Simulation summary

Compound	Space group	Case	Method	Result
LaLuSi2O7	C2	on the lattice of YLuSi2O7	PBEsol	average nearest-neighbor distance ⟨dNN⟩ 1.732 angstrom; mean La-site bond distance (CN = 6) 2.373 angstrom
LaLuGeI2	-	sheet, -1.2% biaxial strain in its plane	PBEsol	average nearest-neighbor distance ⟨dNN⟩ 2.996 angstrom; thickness t measured between outermost atomic centres 7.230 angstrom; distance from germanium to the closest atom in its first coordination shell 2.839 angstrom; distance from germanium to the furthest atom in its first coordination sphere 2.973 angstrom